First-principles data

NaCaYF6 [P-6] by DFT (r2SCAN) → E_f -4.09 eV/atom
Gd3CNH2 [P-3m1] by r²SCAN+rVV10 → net spin moment 3.00 μB/atom
CaCuPt2O6 [Cmmm], double counting: following, kelvin: 600 by PBEsol+DMFT at 600 K → DMFT magnetic-ion character of the band-edge states (lesser of the two edge values, 0 if there is no gap or a broad band defines it) 6 %
Li3Cr2O5 [P-1] by r²SCAN+U → computed bandgap energy 0.45 eV
NaZr2(AsO4)3 [R-3c] by hybrid DFT (HSE06) → computed minimum vertical gap between the valence and conduction bands 5.98 eV
BiOsO4 [C2/c] by hybrid DFT (HSE06) → E_f -1.05 eV/atom
Hf3Te2 [I4/mmm] by r²SCAN+D4 → E_f -0.70 eV/atom
Sr2NiMnO6 [Fm-3m] by r²SCAN+U → net spin moment 0.30 μB/atom